Calculated properties

- a-MgSiO3, one Ar atom, at rest in the deepest energy well of a single cell, centered 2.56 Å from the closest atom of the undisturbed matrix, with a closest contact of 2.56 Å between Ar and Mg: r²SCAN+rVV10 (remark: a learned potential made the glass; bonds of the glass change) highest harmonic normal-mode frequency of the gas species with the glass network fixed 200 cm-1, harmonic vibrational frequency of the guest's 2nd highest mode with the glass atoms frozen 150 cm-1, 3rd highest harmonic normal-mode frequency of the gas species with the glass network fixed 120 cm-1
- 180° ferroelectric domain wall parallel to (100) in the polar orthorhombic (Pca2_1) phase of Zr0.75Hf0.25O2, with the tetragonal pattern kept and the polar layers shifted by half a cell, cations ordered with one Hf in each 12-atom cell: HSE06 on r²SCAN+rVV10 geometries (remark: not checked against measurements; the cell's two walls may interact) barrier for rigid one-step wall motion, O staying in its cation tetrahedron 3.5 mJ/m²
- O vacancy with added H near the amorphous Al2O3/amorphous SiO2 interface, distance from interface 1 into the amorphous Al2O3: 2.6 Å: TASK (remark: one site in one model; a metastable level in HSE06; includes a wider rearrangement of the stack; an unsure charge correction; the same calculation in HSE06 missed its lab check) (0/-1) charge transition level above the VBM of amorphous Al2O3 3.86 eV
- F-terminated m-ZrO2(-111) (18.0 F nm⁻²), reaction Zr(hfac)* + F* + Hhfac(g) → Zr(hfac)2* + HF(g) at a top Zr atom (originally bonded to 6 F; already out on the surface, 6.4 Å from its lattice site), surface: rebuilt, cell area: 1.33 nm²: RPBE//r²SCAN+rVV10 (remark: not checked against measurements; crowded by its periodic images; the last uptake includes an O atom's return to its site; the surface has many rebuilt forms, and lower ones may exist; the surface is metastable, as it has a lower form) reaction energy of the ligand uptake step 0.08 eV
- InP, C atom occupying an In lattice site (CIn), charge state -1, off-center C, free-carrier scattering neglected, defect concentration 1×10²⁰ cm⁻³: PBEsol (partly with r²SCAN force constants) + T-matrix and Boltzmann transport (remark: the same calculation in r2SCAN missed its lab check on dopants that give free carriers; the defect's scattering is probably a little low; rough, as its electronic state depends on the k-points; the force constants are rough) decrease in the lattice contribution to the thermal conductivity at 300 K 69 %, extra thermal resistivity at T = 300 K 43 m K/kW
- aqueous cleavage of the Si-O bond of Si-OH at a corner of the cage Si4O6, whose other corners bear H (a cluster model of SiO2) by H3PO4, 3 added explicit waters, c(etchant) = 1 mol/L, along the associative path: ωB97M-V/C-PCM//B3LYP-D4 (remark: this method missed its lab check) free energy of the pre-reaction complex with respect to the isolated reactants at 25 °C 7.2 kJ/mol, activation free energy from the separated reactants to the first transition state (Si–O bond formation) at 25 °C 37.1 kJ/mol, free energy of intermediate 1 (adduct) at 25 °C with respect to the separated reactants 35.2 kJ/mol
- splitting of Zr(OH)3-OZr(OH)3 (model cluster for ZrO2) at its Zr–O bond by the HF2⁻ anion together with the NH4⁺ cation in aqueous medium, reactants plus 3 explicit H2O, preformed etchant complex conc. 1 M, incoming group attaches to the metal first: ωB97M-V/SMD//B3LYP-D4 (remark: this method missed its lab check; includes the metal's uptake of water; the metal may hold too few waters; forms with a further bridge, which can be much lower, were left out) free energy of the pre-reaction complex with respect to the isolated reactants at 25 °C -66.0 kJ/mol, activation free energy from the separated reactants to the first transition state (Zr–F bond formation) at 25 °C -55.5 kJ/mol, free energy of intermediate 1 (bond not yet cleaved, new ligand other than water bound to the metal) at 25 °C with respect to the separated reactants -120.0 kJ/mol, relative free energy of the second TS (reference: separated reactants), Zr–F bond forming as the Zr–O bond breaks, 25 °C -86.9 kJ/mol, second-intermediate free energy referenced to the free reactants (bond not yet broken, entering group other than water bonded to the metal, 25 °C) -153.1 kJ/mol, Gibbs free energy change at 25 °C from the separated reactants to the third transition state (2 H transfers) -119.7 kJ/mol
- bare monoclinic ZrO2(-111), Br atom (bonded to O and Zr of the surface) of reacted Br2 (split into Br (on Zr) and Br (on O and Zr)), coverage 0.75 per nm²: r²SCAN on r²SCAN+rVV10 geometries (remark: other products may be lower) initial-state Bader charge of Br (no core hole) 0.25 e
- gaseous CMe, name: methylcarbon: binary-encounter-Bethe (BEB) theory on G0W0 levels//ωB97X-D3(BJ) (remark: this method missed its lab check) σ_max (total electron-impact ionization) 5.27 Å²
- SiH3Cl adsorbed on a MnP-type RhSi(011) slab (axes b < a < c), Si-terminated and precovered with 12.6 Si per nm², cell cross-section 1.58 nm^2: optB88-vdW//rev-vdW-DF2 (remark: the same calculation in rev-vdW-DF2 missed its lab check on clean surfaces; the search may have missed a lower arrangement of the layer) E_ads (negative if bound) -0.42 eV
- GaAs(110), with one OH on each top Ga and one H on each top As, surface O atom (bonded to H and Ga, and to Zn of the adsorbate; level with the adsorbate-free surface's top heavy atom) beside the adsorbed product of the step O-H* + ZnEt2 → O-ZnEt* + C2H6, coverage 0.74 per nm²: PBEsol ΔSCF on r²SCAN+rVV10 geometries (remark: its lab check passed, but had no case like this; the surface is metastable, as it has a lower form; the product may have lower forms) O 1s core-level binding energy (CLBE, from the surface's pre-adsorption vacuum level, aligned to one measured peak) 536.27 eV
- CuAu-type In0.5Ga0.5As, Au atom occupying a Ga lattice site (AuGa), μ_tot(q = 0) = 0 μB, μ_tot(q = -1) = 1 μB: DD-r²SCAN + one-dimensional multiphonon theory with HSE06 coupling (remark: the spin is unsure; other routes probably dominate; depends on where the coupling is taken; such values missed their lab check badly, and real capture can be far faster) direct MPE electron capture cross section at 300 K (initial charge 0) 1.4e-20 cm²
- AlH(Me-amd) adsorbed on Al-terminated Ni2Al3(10-11), Me-amd: N,N'-dimethylacetamidinate: optB88-vdW//rev-vdW-DF2 (remark: the same calculation in rev-vdW-DF2 missed its lab check) formation energy taking Al(s), CH4(g), NH3(g) and H2(g) as the reference states 1.27 eV
- magnesium at the Σ13 (510) symmetric tilt boundary about the [001] axis in fcc aluminum, solute in place of Al, solute density per area 0.82 nm⁻²: r²SCAN + Landauer transport (remark: this method missed its lab check on pure metals' clean boundaries; may not be converged) solute contribution to the specific grain boundary resistance 0.007 fΩ m², resistance–area product (RA) 0.305 fΩ m², mean electron reflectivity 30.8 %, Landauer G/A 1.008 ×10¹⁵ S/m²
- single Cr atom adsorbed at the B step edge (triangular microfacet) of Ru(0001): transition-state theory on r²SCAN+rVV10 with PBEsol's prefactor (remark: this method missed its lab check on barriers; the program warned about an electronic state; functionals disagree on its spin; the slab's magnetism may be an artefact) hopping rate per path for step descent at 25 °C 3000 s⁻¹, hopping rate per path for step descent at 100 °C 250000 s⁻¹, hopping rate per path for step descent at 250 °C 3.8e+07 s⁻¹, hopping rate per path for step descent at 400 °C 6.2e+08 s⁻¹
- RuF2* dissociation to RuF* + F* on the RuAl(110) surface exposing both Al and Ru: optB88-vdW//rev-vdW-DF2 (remark: this method puts whole depositions too far uphill) energy of reaction with all species adsorbed separately -0.09 eV